Compound; Space group; Case; Method; Maximum host-atom displacement Δr_max [Å]
zinc-blende AlP; F-43m; neutral Li interstitial, 32-atom cell; DFT-PBEsol; 0.060
In3As2Sb; P3m1; neutral point defect As_{i}, 24-atom simulation cell; DFT-PBEsol; 2.337
HfCoSi; Imm2; neutral point defect Co_{i}, biaxially strained by -0.75% in the (110) plane (ordered-cell indices), supercell of 24 atoms; DFT-PBEsol; 0.124
NiCu2; Immm; neutral C interstitial, 27-atom cell; DFT (r2SCAN); 0.125
RuCuAl2; P4/mmm; neutral point defect C_{i}, 32-atom simulation cell; DFT-PBE; 0.353
monoclinic hafnium oxide; P21/c; neutral point defect O_{i}, 24-atom simulation cell; DFT (r2SCAN); 0.679
PbHCl; P63/mmc; neutral point defect F_{i}, 24-atom simulation cell; DFT-PBEsol; 1.544
silver; Fm-3m; neutral point defect N_{i}, 27-atom simulation cell; DFT-PBEsol; 0.124
ordered Mg0.5Cd0.5S; P3m1; neutral point defect S_{i}, 36-atom simulation cell; DFT (LDA); 1.059
SiGe3N4O2; P1; neutral point defect O_{i}, 30-atom simulation cell; DFT-PBEsol; 0.524
face-centered cubic titanium; -; neutral point defect Ti_{i}, 36-atom simulation cell; DFT-PBEsol; 0.371
WO3; Cmcm; neutral O vacancy (next to 1 W), 32-atom cell; DFT (r2SCAN); 0.416
ZrSnS2Se2; Pm; neutral Li interstitial, 24-atom cell; PBE+D3(BJ); 0.299
barium monoferrite (BaFe2S4); I4/m; neutral Fe interstitial, 28-atom cell; DFT-PBE; 0.621
alpha-titanium nitride bromide; -; neutral point defect H_{i}, 24-atom simulation cell; PBE+D3(BJ); 0.198
ordered In0.75Al0.25N; P3m1; neutral point defect V_{N} (site 1 of 4), 32-atom simulation cell; DFT (r2SCAN); 0.181